Computed values

formula & symmetry & system & theory & remark & net moment [μB/atom] \\
\hline
KNa2NiO2 & I4/mmm & - & r²SCAN-L & - & 0.2 \\
sodium iron fluoride (NaFeF3) & Pnma, orthorhombic & - & DFT-PBEsol & - & 0.8 \\
tungsten vanadium iridium oxide (WV2IrO8) & Imm2, orthorhombic & (010)-oriented surface, 9.9 Å film & HISS & - & 0.2 \\
RhPt2Ni5 & I4/mmm & - & AM05 & - & 0.5 \\
NiPSe3 & C2/m, monoclinic & - & DFT-HSE06 & not the ground state & 0.4 \\
potassium uranium fluoride (KUF6) & R-3, rhombohedral & (11-20)-oriented surface, 3.8 Å film & DFT-HSE06 & - & 0.1 \\
intermetallic CoNiCu6 & P3m1, trigonal & - & r²SCAN+rVV10 & - & 0.3 \\
rubidium rhenium iodide (Rb2ReI6) & Fm-3m, cubic & (111)-oriented surface, 19.4 Å film & DFT (LDA) & not the ground state & 0.3 \\
BrDyS & Pmmn, orthorhombic & - & HSE06+D3(BJ) & - & 1.7 \\
EuAgSeF & - & (101) film, about 11 Å thick & DFT-PBEsol & - & 1.7 \\
potassium rhodium fluoride (KRhF6) & R-3m, rhombohedral & (11-20)-oriented surface, 7.5 Å film & TASK & - & 0.2 \\
intermetallic VAu2 & Cmcm, orthorhombic & - & DFT-PBEsol & - & 0.6 \\
iridium indium oxide (IrIn2O6) & P42/mnm, tetragonal & (001)-oriented surface, 9.8 Å film & DFT-PBEsol & - & 0.1 \\
intermetallic Ba2Fe3CuGa10 & Cm, monoclinic & - & DFT-PBEsol & - & 0.2 \\
Nb3MoCoNiCu2 & Pmm2 & - & DFT-HSE06 & - & 0.0 \\
europium iridium silicide (EuIr2Si2) & I4/mmm, tetragonal & (100)-oriented surface, 8.1 Å film & DFT-r2SCAN & - & 1.4 \\
Sc5CoAg4 & P4/mmm & (110) surface, 6.9 Å film & DFT-r2SCAN & doubtful & 0.1 \\
B2 CdTm & - & (110)-oriented surface, 5.2 Å film & DFT-r2SCAN & - & 0.8 \\
intermetallic MnPt4Zn3 & Pmmm, orthorhombic & - & DFT-PBEsol & - & 0.6 \\
barium iridium oxide (Ba3IrO7) & P4/mbm, tetragonal & (100)-oriented surface, 11.6 Å film & DFT (LDA) & - & 0.1 \\
intermetallic Ru4Ni3 & - & (100) thin film, about 8 Å thick ({221} on the underlying cubic axes), with Fe for the outermost Ru & DFT-HSE06 & - & 1.3 \\
Mg2MnGaN4 & Pmn21 & (010) surface, 11.4 Å film & HISS & - & 0.2 \\
lanthanum zinc vanadium oxide (La2ZnVO6) & R-3, rhombohedral & (11-20)-oriented surface, 5.6 Å film & DFT-HSE06 & - & 0.1 \\
titanium manganese oxide (TiMnO4) & I-4m2, tetragonal & - & DFT-r2SCAN & - & 0.5 \\
cesium ruthenium oxide (Cs4RuO4) & I4/m, tetragonal & (100)-oriented surface, 4.3 Å film & HISS & not the ground state & 0.2 \\
rubidium nickel bromide (Rb2NiBr5) & I4mm, tetragonal & (100)-oriented surface, 14.9 Å film & r²SCAN+rVV10 & - & 0.1 \\
intermetallic Co3Ag & P-6m2, hexagonal & (11-20)-oriented surface, 5.2 Å film & WC & - & 1.3 \\
barium iridium oxide (Ba3IrO6) & C2/m, monoclinic & - & DFT-r2SCAN & - & 0.3 \\
ClGdO & P4/nmm, tetragonal & (100)-oriented surface, 9.7 Å film & DFT-r2SCAN & - & 2.3 \\
intermetallic WCo4Al & P-3m1, trigonal & - & BLYP+SOC & - & 0.7 \\
Al5CoCuNiPt2 & Amm2, orthorhombic & - & DFT-PBEsol & - & 0.0 \\
magnesium vanadium oxide (Mg4VO5) & I4/m, tetragonal & - & N12-SX & not the ground state & 0.3 \\